Computed values

clean MgO(100) surface, F atom (bonded to Cl) of intact adsorbed ClF3, surface coverage 0.71 nm⁻² / r2SCAN+rVV10 (remark: at best metastable, as a reacted form is lower) / fluorine–chlorine bond length 1.76 Å / height above the topmost non-hydrogen atom of the adsorbate-free surface 3.9 Å